In on Al sites at the (211) twin boundary in θ-CuAl2, solute swapped for an Al atom 3.3 Å from the plane of the boundary, one per 0.74 nm² of boundary area by r²SCAN (remark: not checked against measurements) => E_seg relative to a substitutional site in bulk CuAl2 (negative if bound) -0.09 eV
Co substituted on the Cu sublattice at the Al-terminated θ-CuAl2(001) ‖ Ta-terminated WC-type TaN(0001) coincidence interface, solute occupying an Cu site 3.1 Å from the interface plane, one per 1.08 nm², surface cells matched 3:15, rotated by 15°, TaN strained 0.1% and -3.7% by r²SCAN (remark: not checked against measurements; an idealized interface, with no sites tried inside the TaN) => E_seg relative to a substitutional site in bulk CuAl2 (negative if bound) 0.05 eV